Pnma LaYO3(001) on P6322 SrTa4O11(10-12) / r2SCAN+rVV10 with HSE06 band edges / valence-band offset (LaYO3 minus SrTa4O11): 0.06 eV / conduction-band offset (LaYO3 minus SrTa4O11): 1.45 eV